Simulation summary

At the hybrid DFT (HSE06) level, the Ge-vacancy pair (Ge_Si–V_C) in 4H-SiC (hk configuration, Si(h) and C(k) sites, total magnetic moment 1 μ_B for q = +1 and 0 μ_B for q = 0) shows a (+1/0) donor level above the valence band of 1.72 eV and a (+1/0) donor level below the conduction band of 1.42 eV.